CdZn2S3 (I-4m2) ((001) in-plane biaxial strain of +0.75%) was studied in r²SCAN, where its average electron effective mass equals 0.18 m0.